First-principles data

Calculations on Hf3Co4Ge2Si2 (Immm) with PBEsol yield a density of states within about 0.4 eV of the Fermi level of 0.642 states/eV per atom.

With r2SCAN, we obtain for CeSF (P4/nmm) a density of states within about 0.4 eV of the Fermi level of 0.967 states/eV per atom, a spin polarisation near the Fermi level of 98.87 % and a largest spin moment on one atom of 0.948 μB.

Calculations on Zn substituting for Fe in L10 FePt (P4/mmm) (6.25% Zn) with MS0 yield a density of states within about 0.4 eV of the Fermi level of 0.528 states/eV per atom, a spin polarisation near the Fermi level of -37.71 %, a net spin moment of the cell of 52.84 μB and a largest spin moment on one atom of 3.287 μB.

With MS0, we obtain for NbRh (Pmma) a density of states within about 0.4 eV of the Fermi level of 0.851 states/eV per atom.

With HISS, we obtain for Sc3Ir2NiSn3 (P-62m) (remark: doubtful) a density of states within about 0.4 eV of the Fermi level of 0.150 states/eV per atom.

Calculations on a V_{Ba}× center (site 1 of 2) in Ba₂IrO₆ (P6₃mc) (54-atom cell) with PBEsol yield a density of states within about 0.4 eV of the Fermi level of 0.546 states/eV per atom.

Calculations on SrPd₂As₄ (I4/mmm) with r2SCAN+SOC yield a density of states within about 0.4 eV of the Fermi level of 0.313 states/eV per atom.

With r2SCAN+rVV10, we obtain for S substituting for N (next to 4 Cr, 1 Mo and 1 Ta) in TaMo2CrN2 (P4mm) (1 in 8) a density of states within about 0.4 eV of the Fermi level of 0.377 states/eV per atom, a spin polarisation near the Fermi level of 17.30 %, a net spin moment of the cell of 9.029 μB and a largest spin moment on one atom of 2.505 μB.

Calculations on a Ca_{Ba} center in BaAg₂Sb₂ (Cmme) (1 in 6) with HSE06 yield a density of states within about 0.4 eV of the Fermi level of 0.231 states/eV per atom.

Calculations on HfCoNiZn (F4̄3m) with r2SCAN yield a density of states within about 0.4 eV of the Fermi level of 0.671 states/eV per atom.

Calculations on a Sc_{Zr} center (site 4 of 4) in Zr₅Te₆ (P3̄m1) (1 in 15) with SG4 yield a density of states within about 0.4 eV of the Fermi level of 0.623 states/eV per atom.

Calculations on a Nbᵢ× center in Nb₄InSiC₂ (P6̄m2) (32-atom cell) with HISS yield a density of states within about 0.4 eV of the Fermi level of 0.318 states/eV per atom.

Calculations on a Te_{Ir} center in Ba₂IrO₄ (I4/mmm) (1 in 5) with PBEsol yield a density of states within about 0.4 eV of the Fermi level of 0.371 states/eV per atom.

Calculations on Mg2NiGa3 (Cmcm) with HSE12 yield a density of states within about 0.4 eV of the Fermi level of 0.249 states/eV per atom.

With r2SCAN, we obtain for a V_{Sn}× center (site 2 of 3) in Ba₂Au₃Sn₄Ge (P4̄m2) (30-atom cell) a density of states within about 0.4 eV of the Fermi level of 0.376 states/eV per atom.

Calculations on a La_{Y} center in YCu₃Al₂ (Cmmm) (1 in 6) with r2SCAN yield a density of states within about 0.4 eV of the Fermi level of 0.385 states/eV per atom.

Calculations on Br substituting for Te (site 2 of 2) in Sc4GeTe3 (Cmmm) (1 in 12) with HSEsol yield a density of states within about 0.4 eV of the Fermi level of 0.400 states/eV per atom.

Calculations on a La_{Cu}× center (4-fold site) in La₂AgCu₃Al₄ (P4̄m2) (30-atom cell) with HISS yield a density of states within about 0.4 eV of the Fermi level of 0.393 states/eV per atom.

Calculations on a Hf_{Np} center in NpSi₃ (P4/mmm) (1 in 8) with optB88-vdW yield a density of states within about 0.4 eV of the Fermi level of 1.034 states/eV per atom, a spin polarisation near the Fermi level of 8.97 % and a largest spin moment on one atom of 2.625 μB.

With LDA, we obtain for Ba₅V₅O₁₄ (P3̄m1) a density of states within about 0.4 eV of the Fermi level of 0.397 states/eV per atom, a spin polarisation near the Fermi level of 36.45 % and a largest spin moment on one atom of 1.633 μB.

With TPSS, we obtain for delta-Ni₂Al₃ a density of states within about 0.4 eV of the Fermi level of 0.286 states/eV per atom.

With PBEsol, we obtain for a V_{Pd}× center in FePtPdCu (I4̄m2) (32-atom cell) a density of states within about 0.4 eV of the Fermi level of 0.603 states/eV per atom, a spin polarisation near the Fermi level of -46.00 %, a net spin moment of the cell of 30.61 μB and a largest spin moment on one atom of 3.219 μB.

With PBEsol, we obtain for Mo substituting for W (site 4 of 4) in NbW4AlN6 (P3m1) (6.25% Mo) (remark: doubtful: the cells may differ in a second way, such as a distortion that only some of them made, so their differences needn't come from the stated change) a density of states within about 0.4 eV of the Fermi level of 0.573 states/eV per atom.

With LDA, we obtain for Si₃C (P3̄m1) a density of states within about 0.4 eV of the Fermi level of 0.221 states/eV per atom.

With r2SCAN, we obtain for a Pt_{Cu} center in ScCuGa₂ (Cmcm) (1 in 8) a density of states within about 0.4 eV of the Fermi level of 0.357 states/eV per atom.

With r2SCAN, we obtain for a V_{Ca}× center in CaMg₂Rh (Cmcm) (32-atom cell) a density of states within about 0.4 eV of the Fermi level of 0.448 states/eV per atom.

Calculations on Ga substituting for Al (site 1 of 6) in RhCu3Al6 (P3m1) (1 in 18) with LDA yield a density of states within about 0.4 eV of the Fermi level of 0.200 states/eV per atom.

With HSE06, we obtain for a Zr_{Ca} center in Sr₂Ca₆Ir (Fm3̄m) (1 in 24) a density of states within about 0.4 eV of the Fermi level of 0.773 states/eV per atom.

With r2SCAN+D3(BJ)-ATM, we obtain for a neutral Sr vacancy (14-fold site) in Sr5InGe2 (Fmmm) (32-atom cell) a density of states within about 0.4 eV of the Fermi level of 0.796 states/eV per atom.

Calculations on Ba₂GaBi₅ (I4mm) with HSE06 yield a density of states within about 0.4 eV of the Fermi level of 0.446 states/eV per atom.

With HSEsol, we obtain for a Co_{Ni}× center in Co₂Pt₃Ni (P3̄) (36-atom cell) (remark: doubtful: the cells may be in different spin or electronic states, so their differences needn't come from the stated change) a density of states within about 0.4 eV of the Fermi level of 0.330 states/eV per atom, a spin polarisation near the Fermi level of -13.90 %, a net spin moment of the cell of 38.89 μB and a largest spin moment on one atom of 2.304 μB.

Calculations on Sc2TaBC (C2) with r2SCAN+D3(BJ)-ATM yield a density of states within about 0.4 eV of the Fermi level of 0.488 states/eV per atom and an energy of mixing from Sc2TaC2 and Sc2TaB2 in the C2/c structure of -7.269 meV/atom.